DFT results

Task: estimate the GGA-PBE result for Zr₂Ti₃N₅ (1 0 0) in #12 (13.5 Å film).
Answer: E_surf 2.54 J m-2

Q: What does PBEsol+D3(BJ) give for Sb₂Se₃ in #62 (remark: doubtful: it includes the strain energy of another functional's geometry)?
A: The ΔEf is -0.24 eV/atom.
In experiments on it, the formation enthalpy is -127.7 kJ/mol (298 K).

Q: What does SevenNet-l3i5 (machine-learned potential) give for Cd₅SSe₄ in #160?
A: The lowest Γ-point phonon frequency excluding acoustic modes (imaginary reported as negative) is 24.54 cm^-1.

Task: estimate the GGA-PBE result for the (11-20) surface of TaMoN2 in P3m1 (9.2 Å film).
Answer: vacuum work function 3.56 eV

Task: estimate the SevenNet-l3i5 (machine-learned potential) result for BaSrTiO₄ (1 0 0) in #107 (9.8 Å film).
Answer: E_surf 0.92 J m-2

Q: What does r²SCAN give for Ga₂NP in #160?
A: The length of lattice vector a is 3.524 angstrom, the c lattice constant is 17.47 angstrom, the density is 4.890 g/cc, the average nearest-neighbor distance ⟨dNN⟩ is 2.069 angstrom and the shortest interatomic distance d_min is 1.958 angstrom.

Task: estimate the HSE result for KF (0 0 1) in #225 (10.6 Å film).
Answer: conduction band minimum below the vacuum level 0.83 eV

Q: What does GGA-PBEsol give for HfSiO4 in Cmmm?
A: The length of lattice vector a is 6.343 angstrom, the b-axis lattice constant is 6.516 angstrom, the c lattice constant is 2.946 angstrom, the density is 7.379 g/cc, the average nearest-neighbor distance ⟨dNN⟩ is 1.848 angstrom and the shortest interatomic distance d_min is 1.767 angstrom.
In experiments on HfSiO4 (zircon type (hafnon), I41/amd), the density is 6.95 g/cm³ (synthetic).

Q: What does r²SCAN give for a neutral silver interstitial in chalcopyrite AgGaS₂ (32-atom cell, from the pure elements) (remark: doubtful: it includes the strain energy of another functional's geometry)?
A: The formation energy E_f is 2.42 eV.

Task: estimate the DFT-LDA result for InGaScAlO₆ in #146.
Answer: me* 0.35 m0

Q: What does GGA-PBEsol give for HfZrNb₂O₈ in #25?
A: The density of electronic states g(E) within roughly 0.4 eV on either side of the Fermi level is 0.481 states/eV per atom.

Task: estimate the GGA-PBEsol result for Cd2Mg2S3Te in Pm.
Answer: bulk modulus B 52 GPa